Calculated properties

In8Se7S (R3m) | HSE06+D3 | energy of mixing from InS and InSe in the R-3m structure: 1.542 meV/atom